Computed values

crystal & symmetry & system & functional & remark & interaction energy of the pair (negative for attraction) [eV] \\
\hline
AlZn$_{5}$SeTe$_{5}$ & P1 & close pair & r²SCAN+D4 & doubtful & -1.177 \\
MgZn$_{3}$Sn$_{2}$SO$_{7}$ & Cm & close pair & PBEsol & doubtful: the reference from which the result counts may be unsound & -0.160 \\
As$_{14}$In$_{2}$Te$_{19}$ & P1 & far pair & LDA & doubtful: it includes the strain energy of another functional's geometry & -0.245 \\
Sr$_{4}$Pd$_{6}$Cu$_{2}$SnSb$_{7}$ & Imm2 & far pair & PET-OMat-S (machine-learned potential) & doubtful: the cells may differ in a second way, such as a distortion that only some of them made, so their differences needn't come from the stated change & -0.003 \\
Pd$_{9}$Te$_{16}$N$_{2}$ & C2/m & close pair & rev-vdW-DF2 & doubtful: it includes the strain energy of another functional's geometry & -0.499 \\
LuCa$_5$Sr$_3$As$_6$ & C2/m, monoclinic & far pair & PET-OMat-S+D3(BJ) (machine-learned potential) & - & 0.361 \\
Zn$_{8}$AgSe$_{9}$ & Cm & middle pair & r2SCAN & doubtful & -0.066 \\
AlIn$_{8}$As$_{9}$ & R3m & far pair & WC & doubtful: it includes the strain energy of another functional's geometry & -0.055 \\
In$_{4}$Ga$_{4}$Te$_{7}$I & P1 & middle pair & r2SCAN & doubtful: it includes the strain energy of another functional's geometry & 0.436 \\
Cd$_{6}$Zn$_{2}$S$_{2}$AsSe$_{5}$ & P3m1 & far pair & r²SCAN+D4 & doubtful: it includes the strain energy of another functional's geometry & 0.048 \\
ZrIn7S8 & Cm & far pair & r2SCAN & doubtful: the reference from which the result counts may be unsound & -1.142 \\
CdIn$_{7}$P$_{4}$As$_{3}$Sb & P1 & far pair & WC & doubtful: it includes the strain energy of another functional's geometry & 0.315 \\
Zr$_{4}$Ti$_{7}$VMo$_{4}$ & I4mm & close pair & HISS & doubtful: it includes the strain energy of another functional's geometry & 0.410 \\
Ti$_{2}$Nb$_{6}$GaB$_{7}$ & Cm & far pair & SevenNet-l3i5 (machine-learned potential) & - & -0.024 \\
Y$_{9}$Cu$_{2}$Pd$_{22}$Au$_{3}$ & P1 & middle pair & SG4 & doubtful: it includes the strain energy of another functional's geometry & 0.032 \\
AlSn5Ge8Te14 & P1 & close pair & BEEF-vdW & doubtful: it includes the strain energy of another functional's geometry & -0.231 \\
Mg$_{8}$C$_{8}$GeN$_{15}$ & R3m & close pair & PET-OMat-S (machine-learned potential) & - & -2.928 \\
Cs4LiNi5S8 & P1 & middle pair & PBEsol & - & 0.003 \\
As$_{14}$Au$_{2}$Te$_{19}$ & P1 & far pair & optB88-vdW & doubtful: it includes the strain energy of another functional's geometry & -0.280 \\
Mn$_{7}$VB$_{8}$ & C2 & close pair & SOGGA & doubtful: it includes the strain energy of another functional's geometry & -0.057 \\
ScTi$_{7}$In$_{2}$C$_{4}$P$_{2}$ & Aem2 & far pair & CHGNet 0.3.0 (machine-learned potential) & doubtful: the cell, or its vacuum, may be too small for this result & -0.020 \\
Zr$_{13}$V$_{2}$Ni$_{12}$Al$_{3}$ & P1 & close pair & HISS & doubtful: it includes the strain energy of another functional's geometry & 0.850 \\
Y$_{2}$Nb$_{16}$C$_{9}$ & C2/m & close pair & PET-OMat-S (machine-learned potential) & - & -0.075 \\
Hf$_{7}$PdN$_{8}$ & Cm & far pair & r²SCAN-L & doubtful: it includes the strain energy of another functional's geometry & -0.536 \\